First-principles data

We ran LDA on indium sesquioxide (C2/m, monoclinic) and found that its theoretical E_gap is 0.86 eV. Experimentally, In2O3 (bixbyite, Ia-3) has a band gap of 2.9 eV. When vanadium diantimonide (I4/mcm, tetragonal) ((110) biaxial strain, ε = -3%) is calculated with PBEsol+DMFT, the theoretical E_gap is 0.00 eV. We ran PBEsol on In3AlBi4 (R3m) (on the lattice of In3AlSb4) and found that its theoretical E_gap is 0.00 eV. We ran HSE06 on Na3ClBr2 (P-3m1, trigonal) and found that its theoretical E_gap is 5.40 eV. When TlAgSe (Pnma, orthorhombic) is calculated with HSE06, the theoretical E_gap is 1.18 eV. When InGeTe2 (R-3m, rhombohedral) ((0001) biaxial strain, ε = +3%) is calculated with HSE06, the theoretical E_gap is 0.00 eV. We ran LDA on TiNi martensite (uniaxially strained by -1% along [100]) and found that its theoretical E_gap is 0.00 eV. When unstrained TiNi (martensite, P21/m) is measured, the band gap is 0 eV (metallic, no gap). We ran r²SCAN0 on ordered In0.4Al0.6P (I-4m2, tetragonal) (with the lattice vectors of In2Al3As5) and found that its theoretical E_gap is 2.97 eV. When V2LuYSe8 (I-4, tetragonal) is calculated with HSE06, the theoretical E_gap is 0.88 eV. When ordered In0.4Ga0.6As0.8Sb0.2 (R3m, rhombohedral) (+2% biaxial strain parallel to (0001), zero out-of-plane strain) is calculated with PBEsol, the theoretical E_gap is 0.00 eV. When zinc metagermanate ilmenite (+3% biaxial strain parallel to (11-20), zero out-of-plane strain) is calculated with RS-DDH, the theoretical E_gap is 4.54 eV. When ordered Hf1.5Ti0.5Rh (P4mm, tetragonal) is calculated with HSE06, the theoretical E_gap is 0.00 eV. When Sn2Rh2Sr (I4/mmm, tetragonal) is calculated with HSE06, the theoretical E_gap is 0.00 eV. When InCu4Lu (F-43m, cubic) ((001) biaxial strain, ε = +2.4%) is calculated with HSE06, the theoretical E_gap is 0.00 eV. We ran GW (G0W0 from HSE06) on barium monoxide (P6_3/m, hexagonal) and found that its theoretical E_gap is 2.88 eV. In the lab, BaO (Fm-3m) shows a band gap of 4.2 eV (single crystal). We ran LDA+U on ZnSrAsH (P3m1, trigonal) and found that its theoretical E_gap is 1.19 eV.